DFT results

Compound; Method; Remark; Result
SrFI on GeH; r2SCAN+rVV10 with HSE06 band edges; this method failed a lab check: barrier for holes; valence band offset (GeH relative to SrFI) 2.07 eV
2D heterostructure MgBr2/CdI2; r2SCAN+rVV10 with HSE06 band edges; this method failed a lab check: barrier for holes; valence band offset (CdI2 relative to MgBr2) 1.39 eV
AlOCl on MoO3; r2SCAN+rVV10 with HSE06 band edges; this method failed a lab check: barrier for holes; valence band offset (MoO3 relative to AlOCl) -0.735 eV
ZrSeS on HfSe2; r2SCAN+rVV10 with HSE06 band edges; this method failed a lab check: barrier for holes; valence band offset (HfSe2 relative to ZrSeS) 0.357 eV
2D heterostructure CF/HfS2; r2SCAN+rVV10 with HSE06 band edges; this method failed a lab check: barrier for holes; valence band offset (HfS2 relative to CF) 2.11 eV
CdBr2 on PdSe2; r2SCAN+rVV10 with HSE06 band edges; this method failed a lab check: barrier for holes; valence band offset (PdSe2 relative to CdBr2) 1.96 eV
Mo0.75W0.25Se2 on PtSe2; r2SCAN+rVV10 with HSE06 band edges; this method failed a lab check: barrier for holes; valence band offset (PtSe2 relative to Mo0.75W0.25Se2) -0.292 eV
2D heterostructure WTeS/Mo0.5W0.5Te2; r2SCAN+rVV10 with HSE06 band edges; this method failed a lab check: barrier for holes; valence band offset (Mo0.5W0.5Te2 relative to WTeS) 1.03 eV